DFT results

monoclinic ZrO2 (space group P21/c), F on O's site next to F on O's site, charge +1, spin 1/2, on the O site with 3 Zr at a mean 2.09 Å and the O site with 3 Zr at a mean 2.09 Å, about C1 symmetry, nucleus: Zr with 7 O at 2.05 to 2.25 Å, 3.34 Å from the atom with the most spin
functional: DFT-HSE06
remark: hardly checked against measurements for such a metal; much of the isotropic part may be the PAW potential's error; the isotropic part is numerically unsure by about 3 MHz; the orbital term is left out, and may be large; the isotropic part lacks core polarization
smallest-magnitude principal value of the ⁹¹Zr hyperfine tensor: -5.47 MHz
A(⁹¹Zr) principal value (middle in magnitude): -8.08 MHz
⁹¹Zr principal hyperfine coupling constant of largest magnitude: -8.27 MHz